First-principles data

## L10 VPt(110) slab, 9.4-Å-thick slab
PBEsol results
E_vac − EF: 4.76 eV